Calculated properties

When the aqueous cleavage of the Ge-N bond of Ge(OH)3-NHGeH3 (a cluster model of germanium oxynitride) by F⁻ (3 additional explicit water molecules, 1 M etchant, associative mechanism) is calculated with PBE0-D3(BJ)/SMD//B3LYP-D4 (remark: this method missed its lab check; in ωB97M-V/SMD it lies below a neighboring minimum, so is no barrier from that side), the Gibbs energy of the third transition state relative to the separated reactants (H transfer, 25 °C) is 41.0 kJ/mol. When an O atom (neighbours Zn at 1.99 Å (which has 3 O), Zn at 2.05 Å (3 O), In at 2.16 Å (5 O), In at 2.17 Å (5 O); 2.8 Å from the defect) at an O vacancy (charge 0; the missing O was bonded to 1 In and 3 Zn; nearest metals Zn at 1.6 Å, In at 1.6 Å, Zn at 2.3 Å, Zn at 3.0 Å and Zn at 3.1 Å) in low-density a-InGaZnO4 (ρ = 4.75 g/cm³) (spectrum broadened by 1 eV, photon energies calibrated using the experimental ZnO peak) is calculated with LAK with a full core hole on r2SCAN geometries (remark: not checked against measurements; a learned potential made the glass; includes a lasting rearrangement of the glass), the peak cross-section of the O K-edge absorption (1st of 3 peaks) is 0.97 Mb, the peak cross-section of the O K-edge absorption (2nd of 3 peaks) is 0.98 Mb and the peak cross-section of the O K-edge absorption (3rd of 3 peaks) is 0.56 Mb. When an O atom (bonded to 3 Ga; 3.56 Å from the defect) (the lower in shift of 2 such) at an O vacancy holding two H (charge 0; as two H on metals; the missing O was bonded to 3 Ga; nearest metals Ga at 1.8 Å, Ga at 1.8 Å, Ga at 2.5 Å, Ga at 3.1 Å and Ga at 3.5 Å) in glassy Ga2O3 is calculated with r2SCAN (remark: not checked against measurements; a learned potential made the glass; with the core hole its sign may differ), the initial-state O 1s binding-energy shift (relative to its element's mean in the defect-free film) is -0.62 eV and the initial-state O 1s binding-energy shift (relative to the same atom without the defect) is 0.01 eV. When a C atom (in CH3In; bonded to 3 H and In) of reacted InMe3 (split into CH3In (on Ir) and 2 × CH3 (on Ir)) on bare Ir(111) (coverage 0.98 per nm²) is calculated with PBEsol ΔSCF on r2SCAN+rVV10 geometries (remark: its lab check passed, but had no case like this; other products may be lower; a charge-transfer final state, so the main line may lie higher), the core-level C 1s binding energy (from the Fermi level, calibrated to one measured line) is 283.74 eV. When the gas-phase dissociation AlCl2(OSiMe3)⁻ → AlCl2⁻ + OSiMe3 is calculated with ωB97M-V//ωB97X-D3(BJ) (remark: not checked against measurements), the dissociation energy at 0 K is 4.24 eV. We ran r2SCAN+rVV10 on SiI4 adsorbed on bare RuAl(110) (coverage 1.00 per nm², intact) (remark: at best metastable, as a reacted form is lower in r2SCAN+rVV10) and found that its shortest bond from adsorbate I to surface Al is 2.84 Å, its shortest bond from adsorbate I to surface Ru is 2.75 Å, its shortest bond from adsorbate Si to surface Al is 2.64 Å and its largest change in I-Si bond length on adsorption is 0.397 Å. When the product complex of the gas-phase abstraction InF3 + CH3 → InF2 + CH3F (doublet) is calculated with ωB97X-D3(BJ), the entropy at 298 K and 1 bar relative to the separated reactants is -118.1 J/(mol K), the total Hirshfeld charge on the first reactant's atoms is -0.23 e and the net spin population on the first reactant's atoms is 1.00. When a Cl atom (bonded to Ti) of intact adsorbed TiCl4 on clean monoclinic HfO2(-111) surface (adsorbed at a surface density of 0.76 × 10¹⁴ per cm²) is calculated with PBEsol ΔSCF on r2SCAN+rVV10 geometries (remark: its lab check passed, but had no case like this), the core-level Cl 2p3/2 binding energy (from the vacuum level of the adsorbate-free surface, calibrated to one measured line) is 204.34 eV. When the gas-phase reaction CH3CH2CHCH2 → CH2CHCH2 + CH3 is calculated with CCSD(T)//PBE0-D3(BJ) (remark: the program warned about an electronic state), the reaction enthalpy at 298 K is 312.8 kJ/mol. When In substituting for Ta in amorphous TaN (unweighted average over sites) is calculated with r2SCAN (remark: not checked against measurements; a learned potential made the glass; other atoms move most in some hops; only 1 site gave a value; sites were chosen for an easy hop of the host's atom), the barrier to hop into a neighbouring Ta vacancy is 0.96 eV. When V_O + N near the interface of a-Al2O3 on bixbyite In2O3(001) (1.9 Å deep in a-Al2O3, measured from interface 1) is calculated with HSE06 (remark: one site in one model; this method missed its lab check), the isotropic N-14 hyperfine coupling of the atom with the most spin (charge state +3) is 21.8 MHz. We ran r2SCAN on r2SCAN+rVV10 geometries on a Si atom (in C3H7Cl2Si; bonded to C and 2 Cl, and to Ti of the surface) of reacted Si(nPr)Cl3 (split into C3H7Cl2Si (on Ti) and Cl (on Ti)) on clean (100)-oriented TiN surface (adsorbed at a surface density of 0.86 × 10¹⁴ per cm²) (remark: other products may be lower) and found that its Bader charge of Si (ground state) is 1.57 e, its Bader charge of Si (with the core hole, counting its charge) is 0.97 e and its adsorbate's gain of Bader electrons with the core hole (which overstates the charge transfer) is 0.76.